Simulation summary

Formula & Space group & Case & Theory & Remark & Surface energy γ [J/m2] \\
\hline
tetragonal MgAg2GeSe4(100) & I-4 & 5.9 Å thin film & r²SCAN & - & 0.38 \\
tetragonal NbAu(110) & P4/mmm & 6.0 Å thin film & GGA-PBEsol & - & 2.09 \\
hexagonal NaBC(11-20) & P63/mmc & 5.6 Å thin film & r²SCAN & - & 1.46 \\
rhombohedral Hf2ZrNbN4(11-20) & R-3m & 6.3 Å thin film & r²SCAN & - & 2.72 \\
tetragonal Ag3Cu(001) & P4/nmm & 15.3 Å thin film & vdW-DF-C09 & doubtful: it includes the strain energy of another functional's geometry & 1.41 \\
hexagonal Be2Ru(10-10) & P63/mmc & 11.2 Å thin film & r²SCAN+SOC & doubtful: it includes the strain energy of another functional's geometry & 3.07 \\
cubic YScAgZn(110) & F-43m & 4.9 Å thin film & GGA-PBEsol & - & 1.17 \\
Ti4Pd4Au3 & I4/mmm & (001) surface, 15.7 Å film & PET-OMat-S (machine-learned potential) & - & 1.73 \\
trigonal Sc2Ir3Ga(10-10) & P-3m1 & 3.8 Å thin film & r²SCAN+SOC & doubtful: it includes the strain energy of another functional's geometry & 2.14 \\
monoclinic In5N2P3(010) & Cm & 5.8 Å thin film & GGA-PBEsol & - & 0.82 \\
rhombohedral Tl2MnSnCl6(11-20) & R-3 & 11.1 Å thin film & GGA-PBEsol & not the ground state & 0.12 \\
Ag5Cu3 & R3m & (11-20) surface, 7.0 Å film & r²SCAN+SOC & doubtful: it includes the strain energy of another functional's geometry & 1.11 \\
hexagonal V2ZnN(10-10) & P63/mmc & 5.0 Å thin film & HSE & doubtful: it includes the strain energy of another functional's geometry & 2.22 \\
monoclinic Ca5Pt2(001) & C2/c & 3.7 Å thin film & r²SCAN & - & 0.71 \\
hexagonal Y3PtPd2In3(10-10) & P-62m & 6.6 Å thin film & r²SCAN+SOC & doubtful: it includes the strain energy of another functional's geometry & 1.36 \\
hexagonal Y3PdZn3Si2(10-10) & P-62m & 11.7 Å thin film & r²SCAN+SOC & - & 1.48 \\
tetragonal LaYAgAl(110) & P4mm & 7.6 Å thin film & GGA-PBEsol & - & 1.08 \\
tetragonal SrCa2Pd2(100) & P4/mbm & 7.9 Å thin film & GGA-PBEsol & - & 0.57 \\
orthorhombic Rb2LiAs(010) & Cmcm & 12.3 Å thin film & r²SCAN & doubtful: it includes the strain energy of another functional's geometry & 0.61 \\
Au5Ag2 & C2/c & (001) surface, 11.2 Å film & r²SCAN & - & 1.07 \\
tetragonal IrNi3(110) & P4/mmm & 7.3 Å thin film & r²SCAN+rVV10 & doubtful: it includes the strain energy of another functional's geometry & 2.87 \\
tetragonal TaIr4Al5(110) & P4/mmm & 8.3 Å thin film & PET-OMat-S (machine-learned potential) & - & 1.88 \\
tetragonal MgCo4Ge6(001) & I-42m & 4.3 Å thin film & LDA & doubtful: it includes the strain energy of another functional's geometry & 1.80 \\
tetragonal CaPt2GeSi(100) & P4/nmm & 10.6 Å thin film & HSE & doubtful: it includes the strain energy of another functional's geometry & 0.91 \\
Cs3Cl2Br & P-3m1 & (11-20) surface, 9.9 Å film & PBEsol+D3(BJ) & doubtful: it includes the strain energy of another functional's geometry & 0.29 \\
monoclinic Sr6N2OF3(010) & C2/m & 5.6 Å thin film & GGA-PBEsol & - & 1.00 \\
tetragonal Ba5CaMg4(101) & P4/mmm & 16.7 Å thin film & LDA & doubtful: it includes the strain energy of another functional's geometry & 0.77 \\
rhombohedral Rb2AuCl(10-10) & R-3m & 5.4 Å thin film & optB88-vdW & doubtful: it includes the strain energy of another functional's geometry & 0.28 \\
tetragonal Ta2Mn(001) & I4/mmm & 9.7 Å thin film & HSE03 & doubtful: it includes the strain energy of another functional's geometry & 3.35 \\
ZrCuGeAs & P4/nmm & (100) surface, 7.4 Å film & optPBE-vdW & doubtful: it includes the strain energy of another functional's geometry & 1.50 \\
trigonal Ca3N2(11-20) & P-3m1 & 7.7 Å thin film & r²SCAN & - & 1.09 \\
Ga5NP3As & R3m & (11-20) surface, 7.5 Å film & LDA & doubtful: it includes the strain energy of another functional's geometry & 0.71 \\